Calculated properties

formula & system & functional & remark & minimum removal energy over the sites sampled, any ligands coming from the surface [eV] \\
\hline
Si(111) bearing one Cl per top Si atom, following adsorption of 6.9 Cl per nm² & removal of one surface atom as SiCl2(g), lateral cell area of 1.15 nm² & RPBE//r2SCAN+rVV10 & not checked against measurements; a rebuilt layer, which a real surface needn't reach; an upper bound & 0.95 \\
initially clean m-HfO₂(-111) with an adsorbed HBr density of 1.5 × 10¹⁴ cm⁻² & removal of one surface atom as H2O(g), lateral cell area of 1.31 nm² & HSE06//r2SCAN+rVV10 & not checked against measurements; an upper bound & 2.51 \\
Cl adsorbed on clean Pd(110), coverage 1.2 nm⁻² & removal of one surface atom as Pd(g), lateral cell area of 0.86 nm² & rev-vdW-DF2//r2SCAN+rVV10 & not checked against measurements; an upper bound; its electronic state is in doubt; r2SCAN+rVV10's magnetism here may be an artefact & 4.24 \\
initially bare Mo(100), after adsorbing 7.6 Cl per nm² & removal of one surface atom as Mo(g), 0.79 nm² cell & RPBE//r2SCAN+rVV10 & not checked against measurements; an upper bound; r2SCAN+rVV10's magnetism here may be an artefact & 5.94 \\